Compound	Space group	System	Theory	Remark	net magnetic moment μ [μ_B/atom]	observed
Na2ReI6	R-3	sheet, 1 layer	PBE	-	0.33	-
Ta₂VMoO₆	R3	-	WC	-	0.28	-
CoCu	-	thin film exposing the (112̄0) face, ca. 7 Å thick, outermost cobalt exchanged for aluminum	PBE	-	0.40	-
FeCo2	I4/mmm	-	PBE	-	1.88	-
Co6Cu	R-3m	-	PBEsol	-	1.36	-
H2NiO2	P-3m1	-	r2SCAN+rVV10	-	0.40	-
Fe₃Ni₂	-	thin film exposing the (0001) face, roughly 8 Å in thickness, corresponding to a {111} face of the cubic parent	PBEsol	-	2.02	-
RhCo	P6̄m2	-	LDA	-	1.04	-
HfVSe₄	P2/m	-	LDA	-	0.16	-
rutile VO2	P42/mnm	(100) surface, 6.9 Å film	PBEsol	-	0.33	-
Ti3CuAl2	P2/m	(001) surface, 13.6 Å film	LDA	-	0.00	-
K2MgCrF6	I4/mmm	-	vdW-DF-cx+U	-	0.40	-
β-Co	-	-	revPBE	-	1.69	saturation moment per atom 1.7 μB (fcc, approximate value)
MnFeSeTe	Pmm2	atomically thin sheet, 2L	PBE+D3(BJ)	-	0.93	-
VSnS₂Se₂	Pm	atomically thin sheet, layer number N = 1	PBE+D3(BJ)	-	0.14	-
Ti	-	thin film exposing the (101̄0) face, ca. 14 Å thick, outermost titanium exchanged for tantalum	LDA	-	0.00	-
CoIr₂	C2/c	(001) surface, 4.3-Å-thick slab	PBEsol	doubtful	0.54	-
VNbO4	P-421m	(100) surface, 7.0 Å film	PBEsol	-	0.22	-
MnAu4	I4/m	(110) surface, 4.6 Å film	PBEsol	-	0.84	-
Pd	-	thin film exposing the (101̄0) face, ca. 14 Å thick, outermost palladium exchanged for rhodium	r²SCAN	doubtful	0.00	-
Cr₂MoS₆	C2/m	atomically thin sheet, 2L	rev-vdW-DF2	-	0.24	-
fcc Ni	-	-	PBEsol	-	0.63	saturation moment per atom 0.604 μB (extrapolated to 0 K)
NaFeF₃	Cmcm	(110) surface, 9.0-Å-thick slab	PBE	-	0.80	-
MnO	-	thin film exposing the (001) face, ca. 11 Å thick, outermost manganese exchanged for nickel	PBEsol	-	1.61	-